First-principles data

Within GGA-PBE, Ba substituting for Sr in SrGe2 in P-3m1 (1 in 9) is found to have a ΔE_sub of -0.01 eV.
Within PET-OMat-S (machine-learned potential), Fe on the Mo site (Fe_Mo) in WMoSe4 in P-6m2 (1-in-4 doping, with -1.6% equibiaxial strain parallel to (0001)) (remark: doubtful: it includes the strain energy of another functional's geometry) is found to have a ΔE_sub of 1.88 eV.
Within GGA-PBEsol, Zn on the Si site (Zn_Si) (10-fold site) in pentaniobium trisilicide (Nb5Si3) in Fmmm (1/12 substitution) is found to have a ΔE_sub of 1.67 eV.
Within DFT-LDA, Cd substituting for Al in InGa2AlO6 in R3 (1 in 4) (remark: doubtful: it includes the strain energy of another functional's geometry) is found to have a ΔE_sub of 7.43 eV.
Within GGA-PBEsol, Zn on the In site (Zn_In) in indium monoarsenide (InAs) (1/16 substitution) (remark: doubtful) is found to have a ΔE_sub of 0.46 eV.
Within MACE-MPA-0 (machine-learned potential), O on the S site (O_S) in LiScS2 in R-3m (1/26 substitution) is found to have a ΔE_sub of -2.20 eV.
Within r²SCAN, As on the Si site (As_Si) (site 1 of 4) in Hf2ZrTiSi4 in Pm (1/16 substitution) (remark: doubtful: it includes the strain energy of another functional's geometry) is found to have a ΔE_sub of 0.33 eV.
Within GGA-PBE, Zr on the Nb site (Zr_Nb) in HfNbW2C3 in R3m (1/4 substitution) is found to have a ΔE_sub of -0.12 eV.
Within GGA-PBEsol, Sb substituting for Si in Cs2SiF6 in Fm-3m (1 in 4) is found to have a ΔE_sub of 6.02 eV.
Rh on the Ag site (Rh_Ag) in Heusler LiAg2Sn (1/16 substitution) was studied in PET-OMAD-S (machine-learned potential), where its ΔE_sub equals -0.31 eV.
As on the Se site (As_Se) (site 2 of 3) in Mo2SSe3 in P3m1 (1/12 substitution) was studied in MACE-MPA-0 (machine-learned potential) (remark: doubtful: it includes the strain energy of another functional's geometry), where its ΔE_sub equals 1.50 eV.
Within MACE-MPA-0 (machine-learned potential), Ga on the Cd site (Ga_Cd) in greenockite (cadmium(II) sulfide) (1/18 substitution) is found to have a ΔE_sub of 0.19 eV.
As on the Ge site (As_Ge) (site 1 of 12) in Ge3C in Cm (1/36 substitution) was studied in r²SCAN, where its ΔE_sub equals 1.02 eV.
Zr substituting for Ta in TaP in P-6m2 (under -1.2% of biaxial strain in the (0001) plane, 1 in 18) was studied in WC (remark: doubtful: it includes the strain energy of another functional's geometry), where its ΔE_sub equals -0.21 eV.
Within PBE+D3(BJ), Sn on the Al site (Sn_Al) (site 3 of 4) in Al4Se3S in P3m1 (1/16 substitution) (remark: doubtful) is found to have a ΔE_sub of 1.37 eV.
Zn on the Ag site (Zn_Ag) in argentous oxide (Ag2O) in P42/nnm (1-in-16 doping, with -0.8% equibiaxial strain parallel to (001)) was studied in GGA-PBE (remark: doubtful: it relaxed to a cell whose proportions differ from the given one's by over 8%), where its ΔE_sub equals -1.23 eV.
Within GGA-PBEsol, Cl on the Se site (Cl_Se) in Ca4Te3Se in Pm-3m (1/4 substitution) is found to have a ΔE_sub of 0.19 eV.
Within r²SCAN+rVV10, Ag on the Cd site (Ag_Cd) in CdSiN2 in R3m (1/7 substitution) (remark: doubtful: it includes the strain energy of another functional's geometry) is found to have a ΔE_sub of 1.12 eV.
Si on the P site (Si_P) in InAlPSb in R3m (1/7 substitution) was studied in PET-MAD-S 1.6 (machine-learned potential), where its ΔE_sub equals 1.43 eV.
N on the O site (N_O) (next to 2 Sn) in Ba2SnTiO6 in P4mm (1/24 substitution) was studied in GGA-PBE, where its ΔE_sub equals 5.14 eV.
Within r²SCAN+rVV10, Ta on the Nb site (Ta_Nb) in NbWSe3Te in P3m1 (1/4 substitution) (remark: doubtful: it includes the strain energy of another functional's geometry) is found to have a ΔE_sub of 0.25 eV.
Cl on the B site (Cl_B) in AlB2-type zirconium boride in P6/mmm (1/16 substitution) was studied in SevenNet-0 (machine-learned potential), where its ΔE_sub equals 4.32 eV.
Within DFT-LDA, Hg on the Ga site (Hg_Ga) in GaAl2N3 in Cmc21 (1/4 substitution) (remark: doubtful: it includes the strain energy of another functional's geometry) is found to have a ΔE_sub of 5.15 eV.
Fe on the Mo site (Fe_Mo) in HfMoSi2C4 in P3m1 (1/4 substitution) was studied in GGA-PBE, where its ΔE_sub equals 0.03 eV.
Within DFT-LDA, F on the O site (F_O) (next to 1 Nb and 2 Ta) in TaNbO5 in Pmc21 (1/20 substitution) (remark: doubtful: it includes the strain energy of another functional's geometry) is found to have a ΔE_sub of -0.10 eV.
Cr substituting for Fe in MnFePtNi in P4mm (1 in 8) was studied in MACE-MPA-0 (machine-learned potential), where its ΔE_sub equals 0.14 eV.
Within GGA-PBEsol, Mo on a lattice site (Mo_Re) in hcp rhenium (1/36 substitution) is found to have a ΔE_sub of 0.52 eV.
Ge on the Si site (Ge_Si) (site 1 of 2) in ScSi2TaO8 in I-4m2 (1/6 substitution) was studied in DFT-LDA (remark: doubtful: it includes the strain energy of another functional's geometry), where its ΔE_sub equals 3.87 eV.
Ti on the Ta site (Ti_Ta) (8-fold site) in Ta3Ru5B2 in P4/mbm (1/12 substitution) was studied in SevenNet-0 (machine-learned potential), where its ΔE_sub equals -1.00 eV.
Within GGA-PBE, Co substituting for Ni in NiTe2 in Pa-3 (1 in 8) (remark: doubtful: it includes the strain energy of another functional's geometry) is found to have a ΔE_sub of 0.21 eV.
Within GGA-PBE, Sn on the In site (Sn_In) in ScInAlN3 in P3m1 (1/4 substitution) (remark: doubtful: it includes the strain energy of another functional's geometry) is found to have a ΔE_sub of 1.17 eV.
Within GGA-PBEsol, Au on the Ni site (Au_Ni) in Co3Ni2Si10 in P-1 (1/4 substitution) (remark: doubtful: it includes the strain energy of another functional's geometry) is found to have a ΔE_sub of 2.20 eV.